{"compound": "bare monoclinic HfO2(-111)", "system": "surface Hf atom (bonded to 6 O, and to 2 C of the adsorbate; 1.1 Å below the adsorbate-free surface's top heavy atom) beside intact adsorbed C2H4, coverage 0.76 per nm²", "method": "r2SCAN+rVV10", "shortest bond length Hf-O [Å]": 2.05, "longest bond length Hf-O [Å]": 2.27, "bond length Hf-C (to the adsorbate) [Å]": 2.90}